[SCAN] monoclinic Al₄As₅In₂P (Pm) (remark: doubtful: it includes the strain energy of another functional's geometry): ΔH_mix relative to In₆PAs₅ (Pm) and Al₆PAs₅ (Pm) = 12.86 meV/atom